Calculated properties

Calculations on Rb2UO4 [Cmmm] with SevenNet-l3i5 (machine-learned potential) yield a Voigt–Reuss–Hill shear modulus of 18.08 GPa, a VRH-averaged elastic modulus E of 45.68 GPa, a ν (Hill average) of 0.263, a polycrystalline longitudinal elastic wave velocity vl of 3.499 km s⁻¹, a vt (polycrystal) of 1.984 km s⁻¹ and a Debye temperature ΘD from the average sound velocity of 226.4 K. With SevenNet-l3i5+D3(BJ) (machine-learned potential), we obtain for monoclinic Pb2LaNbO6 [C2/m] a Voigt–Reuss–Hill shear modulus of 36.32 GPa, a VRH-averaged elastic modulus E of 97.27 GPa, a ν (Hill average) of 0.339, a polycrystalline longitudinal elastic wave velocity vl of 4.338 km s⁻¹, a vt (polycrystal) of 2.140 km s⁻¹ and a Debye temperature ΘD from the average sound velocity of 286.7 K. With MACE-MPA-0 (machine-learned potential), we obtain for tetragonal MnCo3 [P4/mmm] a Voigt–Reuss–Hill shear modulus of 66.06 GPa, a VRH-averaged elastic modulus E of 175.5 GPa, an elastic stiffness constant C11 of 196.9 GPa, an elastic stiffness constant C12 of 164.2 GPa, an elastic stiffness constant C13 of 151.5 GPa and an elastic stiffness constant C33 of 204.2 GPa. Calculations on BaCa3S4 [Cmmm] with MACE-MPA-0 (machine-learned potential) yield a Voigt–Reuss–Hill shear modulus of 32.54 GPa, a VRH-averaged elastic modulus E of 80.61 GPa, a ν (Hill average) of 0.238, a polycrystalline longitudinal elastic wave velocity vl of 5.553 km s⁻¹, a vt (polycrystal) of 3.254 km s⁻¹ and a Debye temperature ΘD from the average sound velocity of 362.3 K. Calculations on orthorhombic YZn3Al2 [Cmmm] with PET-OMat-S (machine-learned potential) yield a Voigt–Reuss–Hill shear modulus of 41.21 GPa, a VRH-averaged elastic modulus E of 104.7 GPa, a ν (Hill average) of 0.271, a polycrystalline longitudinal elastic wave velocity vl of 4.996 km s⁻¹, a vt (polycrystal) of 2.801 km s⁻¹ and a Debye temperature ΘD from the average sound velocity of 355.1 K. Calculations on orthorhombic TiMoNiGa5 [Pmm2] with PET-OMat-S (machine-learned potential) yield a Voigt–Reuss–Hill shear modulus of 65.17 GPa, a VRH-averaged elastic modulus E of 165.6 GPa, a ν (Hill average) of 0.271, a polycrystalline longitudinal elastic wave velocity vl of 5.205 km s⁻¹, a vt (polycrystal) of 2.918 km s⁻¹ and a Debye temperature ΘD from the average sound velocity of 392.5 K. Calculations on trigonal Hf2CoCu3Al2 [P3m1] with MACE-MPA-0 (machine-learned potential) yield a Voigt–Reuss–Hill shear modulus of 69.03 GPa, a VRH-averaged elastic modulus E of 178.0 GPa, an elastic stiffness constant C11 of 236.8 GPa, an elastic stiffness constant C12 of 97.85 GPa, an elastic stiffness constant C13 of 86.12 GPa and an elastic stiffness constant C33 of 253.0 GPa. Calculations on cubic PtNi3Al4 [Im-3m] with MACE-MPA-0 (machine-learned potential) yield a Voigt–Reuss–Hill shear modulus of 45.90 GPa, a VRH-averaged elastic modulus E of 126.6 GPa, an elastic stiffness constant C11 of 190.3 GPa, an elastic stiffness constant C12 of 167.5 GPa, an elastic stiffness constant C44 of 104.5 GPa and a ν (Hill average) of 0.380.